| Formula | Space group | Method | Remark | Result |
|---|---|---|---|---|
| MnTe(10-12) [P63/mmc]/Si(110) [Fd-3m] heterostructure | - | r2SCAN+rVV10 with HSE06 band edges | - | ΔEv (film relative to the substrate) 0.0973 eV; ΔEc (film relative to the substrate) 0.0466 eV |
| film of ZrC(100) [Fm-3m] on HoN(100) [Fm-3m] | - | r2SCAN+rVV10 | this method failed a lab check: work of separation | work per unit area to separate the interface into two free surfaces 3.22 J m⁻² |
| film of BaGeO3(001) [P212121] on MoTe2(0001) [P63/mmc] | - | r2SCAN+rVV10 | - | work per unit area to separate the interface into two free surfaces 0.311 J m⁻²; shortest distance across the interface 3.13 Å; interfacial dipole -0.408 eV |
| CaBa2O3 | P-3m1 | r²SCAN | - | bulk modulus B 84 GPa |
| interface between Al3Ni and amorphous HfO2 | - | r²SCAN | a learned potential made the glass; this method failed a lab check: effective work function on HfO₂ | eWF 3.51 eV |
| film of MnO2(100) [P42/mnm] on Ba2PbO4(001) [I4/mmm] | - | r2SCAN+rVV10 | - | work per unit area to separate the interface into two free surfaces 0.867 J m⁻²; shortest distance across the interface 2.61 Å; interfacial dipole 3.24 eV |
| ZrHfSc | Cmcm | r²SCAN | - | average volume per atom 23.3 Å³/atom |
| amorphous B1O1.09N0.27 on GaN | - | r2SCAN with hybrid band edges | a learned potential made the glass | valence-band offset ΔEv (barrier for holes) 0.941 eV |